BaCaHgF6 in Imm2 | r²SCAN (remark: doubtful) | hole effective mass (harmonic mean over directions) 7.886 mₑ
BaSe2S in P-421m, [100] axis strained uniaxially by -3% | HSE06 | calculated Eg^dir 1.846 eV | strain energy Es 2.447 meV atom⁻¹ | stress along the uniaxial loading direction (positive for tension) -0.942 GPa